DFT results

At the PBEsol level, MnNbC2 [P63/mmc] shows a volume of 9.5 Å³/atom.
At the PBE0@PBE level, a sheet of CdSbSe3 shows a theoretical widest gap near the Fermi level of 2.494 eV and a theoretical gap between filled and empty levels of 2.494 eV.
At the PBE level, a (100)-oriented surface of Pd₂GeSi [Pmn2₁] (7.0 Å slab) shows a surface energy of 1.14 J/m2.
At the PBEsol level, a (100)-oriented surface of C54 titanium disilicide (6.0 Å slab) shows a mean distance to the nearest neighbour of 2.477 Å, a distance between the film's outermost nuclei of 4.686 Å and a shortest distance between two atoms of 2.443 Å.
At the LAK level, Br substituting for Se (site 4 of 7) in Hf4Se7Te [Pm] (1 in 14) (remark: doubtful: it includes the strain energy of another functional's geometry) shows a substitution energy of 0.14 eV.
According to SevenNet-0 (machine-learned potential), W₂GeSi₃ [Cmmm] has a formation energy of -0.30 eV/atom.
At the HSE06 level, a sheet of AlN (aluminium nitride) shows an ionization potential of 6.05 eV.
According to PBE, MgCdSn2O6 [R3] has a theoretical band gap of 1.74 eV.
According to PBEsol, the (110) surface of B2 ScAl [Pm-3m] (11.8 Å film) has a surface energy of 1.47 J/m2.
According to PBE, a neutral Mo-on-Te antisite in WMoS₂Te₂ [P6̄m2] (-1.6% biaxial strain in the (0001) plane of the ordered structure, 24-atom supercell) has a largest spin moment on one atom of 0.182 μB.
At the PBEsol level, a S dopant on a Sb site in In₃As₂Sb [P3m1] (1 out of 4) shows a lattice constant a of 4.400 Å, a lattice constant c of 10.70 Å, a mean distance from the doped site to its 4 nearest neighbours of 2.671 Å and a change in volume per atom of -1.489 %.
At the vdW-DF-cx level, a (110)-oriented surface of half-Heusler ZrPdSn (4.5 Å slab) (remark: doubtful: it includes the strain energy of another functional's geometry) shows a surface energy of 1.82 J/m2.